Calculated properties

## bare MgO(100), surface Mg atom (bonded to 5 O, and to O of the adsorbate; 0.1 Å above the adsorbate-free surface's top heavy atom) beside intact adsorbed MeOH, coverage 0.71 per nm²
HSE06 ΔSCF on r2SCAN+rVV10 geometries results
core-level Mg 2p3/2 binding-energy shift (relative to the substrate's own line): 0.64 eV